First-principles data

polar o-phase (Pca21) HfO₂ (011) film with 8 layers of metal ions and vacuum on both sides, polar axis c, with 1 × (O added as a peroxide) on each face per 37 Å² cell by one-shot HSE06 on r²SCAN+rVV10 orbitals and geometries (remark: not checked against measurements) => parent bulk phase energy with the monoclinic (P21/c) bulk set to zero 71.9 meV per cation